First-principles data

Q: What does r2SCAN meta-GGA give for the P<sub>N</sub>–As<sub>N</sub> pair in gallium nitride (charge 0, C1 symmetry, local vibrational mode: the 3rd highest of 3, mainly a stretch of Ga-P, in a phonon gap)?
A: The fraction of the mode's kinetic energy localized on the defect's P atom is 0.74, the squared amplitude of the normalized mass-weighted eigenvector on a Ga atom 2.19 Å from the defect P is 0.15, the squared amplitude of the normalized mass-weighted eigenvector on a Ga atom 2.18 Å from the defect P is 0.05, the squared amplitude of the normalized mass-weighted eigenvector on a Ga atom 2.20 Å from the defect P is 0.03 and the inclination to the c axis of the motion of the phosphorus atom in the defect is 88 deg.

Task: estimate the rev-vdW-DF2 result for the reaction Al(CH3)2Cl* + NiCl2* → Al(CH3)2Cl2* + NiCl* on Al-terminated NiAl(100) (remark: this method missed its lab check; only an estimate, as no saddle converged; further bonds break past the saddle; the top lies below the separated reactants or products).
Answer: E<sub>a</sub> relative to separately adsorbed reactants 0.29 eV

Q: What does r²SCAN ΔSCF on r²SCAN+rVV10 geometries give for a surface Ti atom (bonded to 5 N, and to Cl of the adsorbate; 0.1 Å above the adsorbate-free surface's top heavy atom) beside the adsorbed product of the step BCl3 → BCl2* + Cl* on clean TiN(100) surface (coverage = 0.86/nm2) (remark: its lab check passed, but had no case like this; its calibration, in a metal, may not carry over; the product may have lower forms)?
A: The BE(Ti 2p3/2) relative to the Fermi edge with single-line experimental calibration is 455.26 eV.

Q: What does DD-PBE0 on r²SCAN geometries give for Sn interstitial in a-SiBCN with 8% H (charge 0 e, most stable site in each amorphous cell, cell-averaged) (remark: not checked against measurements; the glass is a bond-switching model; the guest binds to a flaw of the glass in some cells; the glass settled further in some cells)?
A: The incorporation energy relative to an isolated Sn atom is -2.75 eV.

Q: What does rev-vdW-DF2 give for a 4-atom Mg cluster on bare monoclinic HfO2(-111) (unreacted with the surface) (remark: the same calculation in r2SCAN+rVV10 missed its lab check; the flat form isn't level)?
A: The energy of the heaped or upright form relative to the flat-lying form is 0.33 eV.

Q: What does r²SCAN+rVV10 give for the reaction O-Mg(C5H5)* + O3 → O-Mg(C5H5O3)* (oxidant's insertion; following O-H* + MgCp2 → O-Mg(C5H5)* + CpH; the grafted Mg is bonded to one O and one OH of the surface) on α-cristobalite SiO<sub>2</sub>(101) with 4.9 Q3 silanols (single Si-OH) per nm² (surface supercell of 1.63 nm²) (remark: not checked against measurements; other bonds change too)?
A: The reaction energy with the separated reactants as the zero of energy, to the product is -3.24 eV.

Q: What does transition-state theory on r²SCAN+rVV10 with PBEsol's prefactor give for a single Mg adatom at a B step (with a triangular microfacet) of Pd(111) (remark: this method missed its lab check on barriers; the slab's magnetism may be an artefact; the prefactor is assumed, and may be tenfold off)?
A: The single-path rate of adatom descent at the step via atomic exchange at 25 °C is 1.5e+07 s⁻¹, the single-path rate of adatom descent at the step via atomic exchange at 100 °C is 1.8e+08 s⁻¹, the single-path rate of adatom descent at the step via atomic exchange at 250 °C is 2.9e+09 s⁻¹ and the single-path rate of adatom descent at the step via atomic exchange at 400 °C is 1.3e+10 s⁻¹.

Q: What does r²SCAN+rVV10 give for the band of the symmetric Ir-O stretch of O bonded to three Ir (one mode per cell) at the reacting site after the step MoO2Cl2 → MoOCl2* + O* on bare (111)-oriented Ir (simulation cell of 1.0 nm²) (remark: the product may have lower forms)?
A: The average bond length for the stretching mode is 2.045 Å and the Cartesian harmonic force constant k coupling the two atoms along their bond is 8.0 eV/Å².

Q: What does PBEsol ΔSCF on r²SCAN+rVV10 geometries give for a Si atom (bonded to 4 F, and to O of the surface) of intact adsorbed SiF4 on hydroxylated wz-ZnO(0001) (5.6 μ-OH nm⁻²) (coverage = 0.92/nm2) (remark: its lab check passed, but had no case like this; the slab has an unscreened polarization field; the slab's own field lowers the top's lines by roughly 0.2 eV against the substrate's; a bond of the surface opens)?
A: The Si 2p3/2 BE (vs. E<sub>vac</sub> of the adsorbate-free surface, one-point calibration to experiment) is 106.90 eV.

Task: estimate the r2SCAN meta-GGA result for an O atom (bonded to 4 Zn; 2.93 Å from the defect) at an O vacancy holding two H (charge +2; as one H on metal and a hydroxyl; the missing O was bonded to 4 Zn; nearest metals Zn at 1.7 Å, Zn at 2.0 Å, Zn at 2.2 Å, Zn at 2.6 Å and In at 3.1 Å) in amorphous In-Zn mixed oxide with a molar In-to-Zn ratio of 1:5 (remark: not checked against measurements; a learned potential made the glass; includes a lasting rearrangement of the glass; without the cell's charged background, about 0.2 eV higher per unit of positive charge; with the core hole its sign may differ).
Answer: initial-state contribution to the O 1s binding energy shift from the average over O atoms in the defect-free film -0.09 eV and O 1s binding energy shift in the initial-state approximation, relative to the same atom without the defect -0.16 eV

Q: What does r²SCAN+rVV10 give for a 6-atom Nb cluster on bare TiC(100) (lowest heaped or upright form)?
A: The shortest Nb-Nb internuclear distance in the cluster is 2.37 Å, the shortest adsorbate–C(surface) distance is 2.00 Å, the total Bader charge of the cluster is 1.97 e, the μ<sub>spin</sub>(cluster), Hirshfeld is 0.6 μB and the adhesion energy relative to the free cluster frozen in its supported geometry (positive = bound) is 15.63 eV.

Task: estimate the optB88-vdW on rev-vdW-DF2 geometries result for an ordered monolayer of the alkyne C20H38 (R-C≡CH → RCC* + ½ H2, R = octadecyl) on Al(111) (clean surface) (Γ = 4.84 molecules nm⁻², 1/cell) (remark: not checked against measurements; a thicker slab binds a little more weakly).
Answer: ΔE<sub>rxn</sub> per molecule (vs uncoated surface + gas, negative if favourable) -2.60 eV